Calculated properties

Calculations on a wurtzite Al0.86Sc0.14N(0001) film sandwiched between Ta-terminated TaN(111) electrodes under short-circuit conditions (idealized single-domain stack with sharp interfaces, film of 8 cation planes with minority cations ordered in zigzag chains, its in-plane lattice imposed on TaN (NaCl prototype)) with r2SCAN+rVV10 (remark: not checked against measurements) yield a lower principal value of the electrode's lattice-mismatch strain when fitted to the film (positive if stretched) of 2.0 % and a maximum principal strain of the electrode matched to the film (tensile positive) of 2.3 %. Calculations on a Ga atom (with a share of the trapped electrons; neighbours O at 1.87, 1.93, 1.98 and 2.24 Å; nearest metal In at 2.58 Å; 1.64 Å from the defect) at an O vacancy (charge 0; the missing O was bonded to 1 In, 2 Ga and 1 Zn; nearest metals In at 1.6 Å, Ga at 1.6 Å, Ga at 2.7 Å, Zn at 3.1 Å and Ga at 3.2 Å) in In-Ga-Zn oxide (amorphous, 3:2:1 metal atomic ratio) with r2SCAN (remark: a learned potential made the glass; the structure isn't a minimum in HSE06) yield an increase in s-electron count within the atomic sphere relative to the same atom without the defect of 0.10. Calculations on the reaction TiCpCl3* → Ti(cyclo[CCHCHCHCH])Cl3* + H* on Al-terminated Al3Ti(110) precovered with 17.1 H per nm² (1.4 nm² cell) with harmonic transition-state theory on RPBE//rev-vdW-DF2 (remark: the surface itself rearranges; the layer rearranges into a higher form than its reference, and a lower one may exist; the search may have missed a lower arrangement of the layer; any barrier to entering the layer is left out; may be too fast, as any rise to the separated fragments isn't counted) yield a log10 of the reactive sticking coefficient at 300 °C, neglecting site blocking by the layer of -18.0. With DD-PBE0 on HSE06 geometries, we obtain for the Ge_Al–Zr_Al complex in AlN (charge -1, spin 1/2, about Cs symmetry, nucleus: N with 3 Al at 1.85 to 1.89 Å and 1 Zr at 2.14 Å, 2.14 Å from the atom with the most spin, mean of 2 alike) a ¹⁴N Fermi contact hyperfine constant of 0.29 MHz, a ¹⁴N anisotropic hyperfine constant b (A∥ = a + 2b) of 1.51 MHz, a ¹⁴N nuclear quadrupole coupling constant of -0.85 MHz and an atomic spin population (Voronoi partitioning) of 0.042 electrons. Calculations on the band of the antisymmetric N-H stretch of hydrogen-bonded NH2 bonded to Hf and Si (mixed with the N-H stretch of weakly hydrogen-bonded NH2 bonded to Hf and Si; one mode per cell) at the reacting site after the step N-H* + HfI4 → N-HfI3* + HI on β-phase Si3N4 (0001) surface with areal densities of 6.0 NH2/nm² and 6.0 NH/nm² (1.5 nm² supercell) with PBEsol (remark: not checked against measurements; the product may have lower forms; rough, from few k-points) yield a per-cell infrared absorption intensity summed over x and y in the surface plane of 220 km/mol. With rev-vdW-DF2, we obtain for the dissociation of adsorbed SiH3N(CH3)2 into adsorbed SiH2N(CH3)2 and H on Co/Si-terminated CoSi(100) with 8.5 preadsorbed Cl atoms per nm² (1.17 nm² surface supercell) (remark: this method missed its lab check on clean surfaces' barriers; the surface itself rearranges; the layer rearranges into a higher form than its reference, and a lower one may exist; any barrier to entering the layer is left out) an apparent activation energy relative to the gas-phase reactant of 0.28 eV. Calculations on an O atom (bonded to 3 Ga; 1.98 Å from the defect) at interstitial H (charge -1; as a hydroxyl; nearest metals Ga at 2.3 Å, Ga at 2.5 Å, Ga at 2.7 Å, Ga at 2.8 Å and Ga at 3.0 Å) in am-Ga2O3 with r2SCAN (remark: not checked against measurements; a learned potential made the glass; metals trap two of the electrons; includes a lasting rearrangement of the glass; without the cell's charged background, about 0.2 eV higher per unit of positive charge; with the core hole its sign may differ) yield an initial-state O 1s core-level binding energy shift relative to the O average in the defect-free film of -0.42 eV and an initial-state oxygen 1s core-electron binding energy minus that of the same atom without the defect of 0.20 eV. With PBEsol on HSE06 geometries, we obtain for Sc on Hf's site in monoclinic HfO2 (P21/c) (charge +1, spin 1, about C1 symmetry, nucleus: O with 3 Hf at 2.04 to 2.21 Å, 2.64 Å from the atom with the most spin) (remark: a lower, rearranged state exists) a ¹⁷O Fermi contact term of -5.46 MHz, an A_dip(¹⁷O) (A∥ = A_iso + 2A_dip) of -6.96 MHz, a quadrupolar coupling constant χ of oxygen-17 of -1.59 MHz and an atomic spin population (Voronoi partitioning) of 0.107 electrons. With transition-state theory on rev-vdW-DF2//r2SCAN+rVV10, we obtain for the reaction NH3(g) + CH3* → NH2* + CH4(g) (exchange with a surface group; the molecule's H atom bonds to the surface group's C atom, and the rest of the molecule stays on the surface) at a surface In atom next to N on GaN (10-10) surface, otherwise clean (H on an adjacent N, 1.32 nm² surface cell) (remark: not checked against measurements) a base-10 logarithm of the per-site rate (s⁻¹, per free site) of barrier crossing from the gas at 1 Torr and 700 °C of 1.0, a base-10 logarithm of the per-site rate (s⁻¹, per free site) of barrier crossing from the gas at 1 Torr and 900 °C of 1.1, a base-10 logarithm of the per-site rate (s⁻¹, per free site) of barrier crossing from the gas at 1 Torr and 1100 °C of 1.2, a log10(k/s⁻¹) from the adsorbed state at 700 °C of 5.6, a log10(k/s⁻¹) from the adsorbed state at 900 °C of 6.9 and a log10(k/s⁻¹) from the adsorbed state at 1100 °C of 7.8. Calculations on a free-standing (111) film of 6 cation layers cut from polar orthorhombic (Pca21) Hf0.5Zr0.5O2 (polar axis c, Hf and Zr in alternate planes, with 1 × (OH⁻ added on the positive face and H⁺ added on the negative face), doped with 1 Ti for Hf per 45 Å² cell, dopants in the outermost cation layer at the polarization's positive face) with r2SCAN on r2SCAN+rVV10 geometries (remark: not checked against measurements; sensitive to the arrangement of H) yield a change in the vacuum level difference across the slab relative to the undoped slab (positively polarised face minus negatively polarised face) of 0.09 eV. With r2SCAN, we obtain for interstitial W in amorphous LaAlO3 (charge: +4, configurational average over supercells) (remark: not checked against measurements; a learned potential made the glass; a lower path may be missing) an energy barrier to migrate 10 Å from the most stable site of 3.56 eV. Calculations on the reaction Si2H6* → 2 SiH3* on Ni/Si-terminated NiSi(111) precovered with 1.9 (Cp) per nm² (1.54 nm² surface supercell) with optB88-vdW//rev-vdW-DF2 (remark: the same calculation in rev-vdW-DF2 missed its lab check on clean surfaces' barriers; only an estimate, as no saddle converged; it binds differently on the clean surface; the clean surface's cell may differ in width) yield a change in apparent activation energy relative to the clean surface, both measured from the gas phase of -0.20 eV.